First-principles data

According to DFT-HSE06, N on O's site next to N on O's site in HfZrO4 (Pc) (polar orthorhombic phase, Hf and Zr in alternate (001) planes, charge +3, spin 1/2, on the O site with 2 Hf and 1 Zr at a mean 2.11 Å and the O site with 2 Hf and 2 Zr at a mean 2.19 Å, about C1 symmetry, nucleus: Zr with 5 O at 1.97 to 2.20 Å and 2 N at 2.26 to 2.42 Å, 2.42 Å from the atom with the most spin) has an e²qQ/h (⁹¹Zr) of -58.0 MHz, a quadrupole asymmetry parameter of 0.56, an integrated spin magnetization in the atom's Voronoi volume of 0.058 electrons, a s-orbital spin population in the atom's PAW sphere of 0.003 electrons, a p-orbital spin population in the atom's PAW sphere of 0.003 electrons and an atomic d spin population ρ<sub>d</sub> (PAW sphere) of 0.035 electrons.
At the r²SCAN on HSE06 geometries level, the niobium–nitrogen complex (Nb<sub>Zr</sub>–N<sub>O</sub>) in monoclinic ZrO<sub>2</sub> (charge +1, spin 1/2, on the O site with 3 Zr at a mean 2.09 Å, about C1 symmetry, nucleus: Zr with 6 O at 2.03 to 2.27 Å and 1 N at 2.25 Å, 2.25 Å from the atom with the most spin) (remark: not checked against measurements; this charge is never the stable one) shows an e²qQ/h (⁹¹Zr) of -26.6 MHz.